First-principles data

With DFT-PBEsol, we obtain for CdZn4S4Se (R3m) (-2.4% uniaxial strain along [11-20]) a strain energy per atom of 3.202 meV per atom and a tension-positive uniaxial stress of -1.945 GPa.